First-principles data

TiMo₂Al₂(100) slab (P4/mbm), d_slab = 13.5 Å | rev-vdW-DF2 | average DOS within approximately ±0.2 eV of the Fermi level 0.665 states/eV per atom
Y₃InN (Pm3̄m) | DFT (LDA) | average DOS within approximately ±0.4 eV of the Fermi level 0.407 states/eV per atom
PdIn (Pm3̄m), Sb-on-In substitution, 1 in every 16 substituted | r²SCAN+rVV10 | average DOS within approximately ±0.4 eV of the Fermi level 0.307 states/eV per atom
YPtSn(101̄0) slab (P6̄2m), d_slab = 6.4 Å | DFT-r2SCAN | E_vac − EF 3.33 eV